DFT results

We ran TASK on r2SCAN geometries on R3m-phase InGaZnO₄ doped on the In site at Mn/(Mn + In) = 11.1 at.% (1.4×10²¹ Mn atoms/cm³) (periodically doped crystal, Ga and Zn segregated by layer, neutral dopants, cell held at the pristine r2SCAN size and shape, no spin-orbit interaction) (remark: not checked against measurements) and found that its Mn d-band center (minority spin, in the conduction band) relative to the valence band maximum is 4.99 eV, its bottom of the Mn d level in the conduction band in the minority-spin channel, referenced to the valence band maximum is 4.38 eV, its top of the minority-spin-channel Mn d band inside the conduction band, referenced to the VBM is 6.05 eV, its fractional occupation of the conduction-band Mn d level in the minority spin channel is 0.0 % and its minority-spin Mn d conduction-band level weight on Mn is 73 %.

We ran HSE06 ΔSCF on r2SCAN+rVV10 geometries on a Cl atom (in Cl3Ti; bonded to Ti, and to Ge of the surface) of the adsorbed product of the step TiCl4 → TiCl3* + Cl* on bare Ge(100), with buckled dimers (p(2×2)) (coverage 0.78 per nm²) (remark: its lab check passed, but had no case like this; the product may have lower forms) and found that its Cl 2p3/2 BE (vs. E_vac of the adsorbate-free surface, one-point calibration to experiment) is 203.99 eV.

When substitutional indium on the gallium site neighboring substitutional beryllium on the gallium site in wurtzite gallium mononitride [P6₃mc] (charge 0, spin 1/2, about C1 symmetry, nucleus: Ga with 4 N at 1.93 to 1.95 Å, 1.94 Å from the atom with the most spin) is calculated with r2SCAN on HSE06 geometries (remark: the isotropic part lacks core polarization; in a test radical the isotropic part was over 25% off the all-electron value), the ⁶⁹Ga isotropic hyperfine coupling is -97.0 MHz and the anisotropic part (A∥ − a_iso)/2 of the ⁶⁹Ga hyperfine interaction is -0.40 MHz.

When Ag on Si's site in 3C-SiC [F-43m] (net spin 2 μB at charge -1 and 1 μB at charge -2) is calculated with HISS (remark: the spin is unsure; this method missed its lab check), the (2-/-) charge transition level above the VBM is 2.36 eV and the (2-/-) charge transition level below the CBM is 0.39 eV.

We ran HSE06 on r2SCAN geometries on GaAlAs₂ (P-4m2) doped with silicon to 6.8×10²⁰ cm⁻³ (6.25% of the gallium sites) (ordered alloy, periodic dopants in charge state q = 0, undoped lattice parameters from r2SCAN, w/o SOC) (remark: this method missed its lab check; the sampled k-points may miss some valleys) and found that its Fermi energy measured from the top of the valence band is 2.153 eV, its blue shift of the absorption edge is 0.286 eV, its electron effective mass from the plasma frequency is 0.329 m_e and its intraband plasma frequency is 1.69 eV.

We ran PBEsol ΔSCF on r2SCAN+rVV10 geometries on a surface Al atom (bonded to 3 O, and to S of the adsorbate; 0.2 Å below the adsorbate-free surface's top heavy atom) beside intact adsorbed EtSH on bare amorphous Al2O3 (coverage 0.90 per nm²) (remark: its lab check passed, but had no case like this; one small patch, and a learned potential made the glass; its calibration, in a metal, may not carry over; at best metastable, as a reacted form is lower) and found that its Al 2p3/2 BE (vs. E_vac of the adsorbate-free surface, one-point calibration to experiment) is 79.16 eV.

We ran PBEsol on r2SCAN geometries on substitutional gold on the carbon site in molybdenum hemicarbide [Pbcn] (remark: not checked against measurements) and found that its heat of solution of gold (references: bulk Au, diamond-phase carbon) is 6.91 eV.

We ran r2SCAN + Landauer transport on Ni substituting for Cu at the (112)[1-10] symmetric tilt grain boundary in θ-CuAl2 (1.21 solute atoms per nm²) (remark: this method missed its lab check on pure metals' clean boundaries; may include another fault beside the boundary; a lower structure may exist; may not be converged) and found that its increase in resistance-area product over the clean boundary is 0.016 fΩ m², its ASR (area-specific resistance) is 0.604 fΩ m², its mean probability of electron backscattering at the interface is 37.5 % and its ballistic Landauer conductance per unit area is 0.6211 ×10¹⁵ S/m².

We ran PBEsol on amorphous Co50Ti50 (melt-quenched, begun with parallel moments) (remark: a learned potential made the glass) and found that its approximate fractional Co character of the projected DOS at ε_F is 55 % and its approximate fractional Ti character of the projected DOS at ε_F is 45 %.

When antipolar orthorhombic Pbca Hf₀.₅Zr₀.₅O₂ with cation fractions of 6.25% aluminum and 6.25% tantalum (epitaxially strained to the (001) plane of the polar phase at -2% biaxial strain, in its own lowest-energy orientation, single Hf₁₄Zr₁₄Al₂Ta₂O₆₄ SQS) is calculated with r2SCAN+rVV10, the average effective coordination number of Ta is 6.6, the average bond length of Ta is 2.045 angstrom, the average effective coordination number of O is 3.3 and the average bond length of O is 2.117 angstrom.

When an O atom (bonded to 1 In and 3 Zn; 3.24 Å from the defect) at interstitial H (charge -1; as a hydroxyl; nearest metals Zn at 2.4 Å, Zn at 2.5 Å, In at 2.9 Å, Zn at 3.0 Å and In at 3.1 Å) in amorphous indium-zinc oxide (1:2 In:Zn) is calculated with r2SCAN (remark: not checked against measurements; a learned potential made the glass; it may ionize in a larger cell; metals trap two of the electrons, and in HSE06 such forms are almost never as stable as charge +1; includes a lasting rearrangement of the glass; without the cell's charged background, about 0.2 eV higher per unit of positive charge; with the core hole its sign may differ), the initial-state O 1s core-level binding energy shift relative to the O average in the defect-free film is -0.05 eV and the ΔE_B(O 1s, initial state) with respect to the same site in the defect-free cell is -0.11 eV.

When substitutional silicon on the yttrium site neighboring substitutional germanium on the yttrium site in cubic yttrium sesquioxide [Ia-3] (charge +1, spin 1/2, on the Y site with 6 O at a mean 2.28 Å and the Y site with 6 O at a mean 2.28 Å, about C1 symmetry, nucleus: Si with 4 O at 1.66 to 1.69 Å, part of the defect, 3.97 Å from the atom with the most spin) is calculated with HSE06 (remark: this charge is never the stable one; the isotropic part lacks core polarization), the ²⁹Si isotropic hyperfine coupling constant is -0.86 MHz and the anisotropic ²⁹Si hyperfine constant b (A∥ = a + 2b) is 0.20 MHz.

When interstitial chlorine (Clᵢ) diffusion in metallic silver [Fm-3m] (p(HCl) = p(H₂) = 1 bar, assuming a dilute solution and no compound formation) is calculated with RPBE + harmonic transition-state theory on rescaled r2SCAN geometries and vibrations (remark: not checked against measurements), the base-10 logarithm of the permeability in atoms per meter per second at 100 °C is -26.2, the base-10 logarithm of the permeability in atoms per meter per second at 400 °C is -6.7 and the base-10 logarithm of the permeability in atoms per meter per second at 800 °C is 2.4.

When substitutional chlorine on the antimony site in ordered AlSb₀.₁₂₅As₀.₈₇₅ [F-43m] (alloy with an ordered atomic arrangement) is calculated with HSE06 (remark: a charge may not be stable), the E_ZPL (hole capture, initial charge +1) is 1.30 eV.

We ran r2SCAN+rVV10 on a surface N atom (bonded to 3 Al, and to C of the adsorbate; 0.1 Å above the adsorbate-free surface's top heavy atom) beside reacted Sn(NMe2)4 (split into C4H12N2Sn (on Al and N), C2H6N (on Al and N) and C2H6N (on Al)) on clean AlN(10-10) (adsorbate coverage of 0.59 per nm²) (remark: other products may be lower) and found that its minimum N–Al bond length is 1.88 angstrom, its max. N-Al bond distance is 1.98 angstrom and its bond length between surface N and adsorbate C is 1.48 angstrom.

When an iridium interstitial defect in pentatitanium trisilicide [P6₃/mcm] is calculated with r2SCAN (remark: not checked against measurements), the dissolution energy of Ir, referenced to bulk Ir is 0.49 eV.

We ran HSE06 on substitutional fluorine on the oxygen site neighboring substitutional aluminum on the hafnium site in ordered Hf₀.₅Zr₀.₅O₂ [Pc] (polar orthorhombic phase, Hf and Zr in alternate (001) planes, charge -1, spin 1/2, on the O site with 2 Hf and 1 Zr at a mean 2.11 Å, about C1 symmetry, nucleus: F with 1 Al at 1.93 Å, 1 Hf at 2.40 Å and 1 Zr at 2.56 Å, part of the defect, 2.56 Å from the atom with the most spin) (remark: in a test radical the isotropic part was over 25% off the all-electron value) and found that its isotropic part of the fluorine-19 hyperfine coupling is 55.9 MHz and its ¹⁹F axial hyperfine parameter (A∥ − a_iso)/2 is 4.90 MHz.

We ran r2SCAN on an O atom (bonded to 2 In, 1 Ga and 1 Zn at 1.87 to 2.23 Å) in non-crystalline In–Ga–Zn oxide with [In]:[Ga]:[Zn] = 3:2:1 (pristine, quenched model 5) (remark: such values missed their lab check; a learned potential made the glass) and found that its ¹⁷O C_Q is -2.88 MHz and its η_Q is 0.53.

When a Ga atom (bonded to 4 O and 1 H; to 5 O without the defect; 1.85 Å from the defect) at an O vacancy holding two H (charge 0; as two H on metals; the missing O was bonded to 3 Ga; nearest metals Ga at 1.9 Å, Ga at 1.9 Å, Ga at 2.1 Å, Ga at 3.1 Å and Ga at 3.6 Å) in amorphous indium-gallium oxide (1:5 In:Ga) is calculated with LAK on r2SCAN geometries (remark: such values missed their lab check; a learned potential made the glass), the ⁷¹Ga NMR quadrupolar coupling parameter C_Q is -29.2 MHz.

When substitutional niobium on the copper site in cuprite (red copper oxide) (using elemental reference phases for the atomic chemical potentials) is calculated with rev-vdW-DF2 with HSE06 band edges (remark: not checked against measurements), the energy of defect formation with the Fermi level at the gap centre is 0.11 eV and the equilibrium charge state for a mid-gap Fermi level is 0.00 e.

We ran rev-vdW-DF2 on an ordered monolayer of the alkyne C8H6 (R-C≡CH → RCC* + ½ H2, R = phenyl) on Co(0001) (clean surface) (4.76 molecules per square nanometre, with 2 in the computational cell) and found that its mean number of surface anchoring bonds is 6 per molecule and its mean bonding distance between carbon in the molecule and cobalt in the surface is 2.00 angstrom.

When the reaction O-H* + Si2Cl6 → O-Si(SiCl3)Cl2* + HCl (first ligand exchange; SiCl3 = trichlorosilyl) on hydroxylated m-HfO₂(-111) with 2.3 terminal OH, 2.3 bridging OH and 2.3 H₂O per nm² (computational cell spanning 1.31 nm^2) is calculated with r2SCAN+rVV10 (remark: other bonds change too), the ε_HOMO of the product slab relative to the vacuum level after removal of any volatile product is -6.77 eV, the energy of the slab's lowest unoccupied state relative to the vacuum level after reaction and removal of any gas-phase product is -1.94 eV and the Δμ_⊥ per cell after the step vs. the surface before it (positive outward, any gas product removed) is -0.16 e Å.

We ran RPBE//rev-vdW-DF2 on the reaction AlClI* → AlCl* + I* on Al-terminated D023-ZrAl3(110) (remark: this method puts whole depositions too far uphill) and found that its reaction energy with each species adsorbed separately is -0.06 eV.

We ran RPBE on a Ge dangling bond (backed by two Si and one Ge) near the interface of SiO2 on relaxed Si0.25Ge0.75(001) (0.9 Å into the Si0.25Ge0.75 from interface 1, total charge 0, reaction: Ge• + H2O → Ge-OH + H) (remark: one path at one site in one model; the released atom ends up bonded, not free; the products have a lower arrangement; not checked against measurements) and found that its backward barrier is 0.39 eV and its ΔE = E_final − E_initial is 0.54 eV.

We ran LAK on r2SCAN geometries on an H on metal at an O vacancy holding one H (charge -1; with two electrons trapped on metals) in InGaZnO₄ in a low-density amorphous state at 5.53 g/cm³ (remark: such values missed their lab check, which had only other elements; a learned potential made the glass; some sites may ionize in a larger cell; some sites aren't minima in HSE06; some sites include a lasting rearrangement of the glass; most sites are probably less stable than at charge +1) and found that its mean absolute value of C_Q(H-2) over the 4 sites bonded to 1 In plus 1 Zn is 0.057 MHz and its ²H NQCC magnitude abs(C_Q), averaged over the 3 sites where it is bonded to 2 Zn is 0.059 MHz.

When the ligand transfer F* + GeCl4 → Cl* + GeFCl3, which hands Cl to a top Ga atom (originally bonded to 5 F) on (01-12) GaF₃ at the fivefold site (in-plane supercell area: 2.01 nm2) is calculated with rev-vdW-DF2//r2SCAN+rVV10 (remark: not checked against measurements), the ΔE_ads before reaction (negative if bound) is -0.59 eV and the energy change from the separated reactants to the products as adsorbed, desorption not included is -0.48 eV.

When Cl-precovered Ir(111) (7.8 Cl per nm²) with adsorbed HCOOH (periodic surface cell of 1.03 square nanometres) is calculated with optB88-vdW//rev-vdW-DF2 (remark: the same calculation in rev-vdW-DF2 missed its lab check on clean surfaces; the search may have missed a lower arrangement of the layer; it binds differently on the clean surface), the coverage-induced change in adsorption energy from the clean surface (positive if weaker) is 0.40 eV.

We ran rev-vdW-DF2 on chd adsorbed on Mo(110) precovered with 1.1 PhMe per nm² (1.75 nm² cell, chd: 1,3-cyclohexadiene) (remark: this method missed its lab check on clean surfaces) and found that its adsorbate binding energy (negative = attractive) is -2.54 eV.

When the perovskite phase of KTaO₃ (R-3m film in (111) orientation, strained -2% along both in-plane directions) is calculated with LDA (remark: not checked against measurements), the strain energy with respect to the stress-free structure is 58.8 meV per formula unit and the in-plane stress (σ_xx + σ_yy)/2 (tensile positive) is -7.7 GPa.

When substitutional nitrogen on the oxygen site neighboring substitutional nitrogen on the oxygen site in zircon-type hafnium(IV) silicate (charge +1, spin 1/2, about C1 symmetry, nucleus: Si with 3 O at 1.60 to 1.61 Å and 1 N at 1.78 Å, 1.78 Å from the atom with the most spin) is calculated with PBEsol on HSE06 geometries (remark: a lower, rearranged state exists; the isotropic part lacks core polarization), the ²⁹Si isotropic hyperfine coupling constant is 17.3 MHz and the anisotropic ²⁹Si hyperfine constant b (A∥ = a + 2b) is -0.82 MHz.

We ran r2SCAN on a Zn atom (bonded to 4 O; 3.49 Å from the defect) at an O vacancy with one H 2.5 Å away (charge -1; as H on metal; the missing O was bonded to 1 Ga and 2 Zn; the metals nearest to the vacant site are Ga at 1.6 Å, Zn at 1.7 Å, Zn at 2.2 Å, Ga at 2.9 Å and Ga at 3.3 Å) in amorphous gallium-zinc oxide (1:1 Ga:Zn) (remark: such values missed their lab check; a learned potential made the glass; metals trap two of the electrons) and found that its C_Q (e²qQ/h) of ⁶⁷Zn is 23.5 MHz and its η_Q is 0.76.

When an O atom (of a hydroxyl; neighbours Zn at 1.99 Å (which has 4 O), Ga at 2.05 Å (6 O), Zn at 2.08 Å (5 O); H at 0.969 Å; 0.97 Å from the defect) at interstitial H (charge +1; as a hydroxyl; nearest metals Zn at 2.3 Å, Ga at 2.5 Å, Zn at 2.5 Å, In at 2.7 Å and Ga at 2.9 Å) in non-crystalline In–Ga–Zn oxide with [In]:[Ga]:[Zn] = 2:1:2 is calculated with r2SCAN with half a core hole (remark: such values missed their lab check; a learned potential made the glass), the E_onset(with defect) − E_onset(without defect) for the same atom's O K-edge absorption is 1.79 eV and the defect-induced shift of the same atom's O K-edge absorption centroid is 1.23 eV.